compound, symmetry, case, theory, remark, result
MgTiCu4, P4/mmm, "neutral Cu vacancy (14-fold site), 24-atom cell", r²SCAN, -, mean outward shift of the defect site's first shell of neighbours -0.072 Å; largest shift of a host atom 0.226 Å
Sc4Ni2ZnGa, "R-3m, rhombohedral", "(10-10) surface, slab thickness = 6.6 Å", HSE06, -, computed band gap 0.00 eV
ordered Ba0.5Sr0.5S6, "C2, monoclinic", -, PBEsol, -, hole mass (harmonic mean over directions) 0.682 m_e; highest zone-centre vibration of the computed cell 461.7 cm⁻¹; energy of mixing from BaS6 and SrS6 in the C2/c structure 0.535 meV/atom
HfZrTi2Ni4Si4, "Cm, monoclinic", -, PBEsol, -, volume 14.3 Å³ per atom
Ni5InTe, P4/mmm, -, HSE06, -, density of states within about 0.4 eV of the Fermi level 0.388 states/eV per atom
LiAlSi2O6, "C222, orthorhombic", "F incorporated on the O sublattice (F(O)) (3-fold site), 1/18 substitution", r²SCAN, -, substitution energy 3.63 eV
Pd6Ag2B, "Fm-3m, cubic", "(111) surface, slab thickness = 4.6 Å", r²SCAN+SOC, doubtful: it includes the strain energy of another functional's geometry, surface energy 1.34 J/m²
In3Ga3P2Sb4, Cm, "Sn substituting for In (site 1 of 3), 1 in 9", PBEsol, -, density of states within about 0.4 eV of the Fermi level 0.141 states/eV per atom
Zn2Cr3O8, C2/m, -, PBEsol, -, formation energy -1.75 eV per atom
InSn, "P-6m2, hexagonal", "(11-20) surface, slab thickness = 4.9 Å", optPBE-vdW, doubtful: it includes the strain energy of another functional's geometry, surface energy 0.39 J/m²
Ti2Ni, "I4/mmm, tetragonal", "(100) surface, slab thickness = 13.4 Å", MACE-MPA-0 (machine-learned potential), -, surface energy 2.20 J/m²
atokite (Pd3Sn), -, "Fe incorporated on the Pd sublattice (Fe(Pd)), 1/24 substitution", HSE06, doubtful: it includes the strain energy of another functional's geometry, substitution energy 0.48 eV
Nb14WPt, "Cmmm, orthorhombic", "vanadium incorporated on the Nb sublattice (site 3 of 6), 1/28 substitution", r²SCAN+SOC, -, density of states within about 0.4 eV of the Fermi level 1.007 states/eV per atom
AgTlO2, R-3m, "(11-20) surface, 6.9 Å film", LDA, -, surface energy 0.72 J/m²
Nb6RuIn, Pm-3, "neutral Ru vacancy, 32-atom cell, from the pure elements", MS-B86bl, doubtful: it includes the strain energy of another functional's geometry, formation energy 4.57 eV
TiNbPdZn, P4mm, "(110) surface, 4.0 Å film", MVS, -, computed band gap 0.00 eV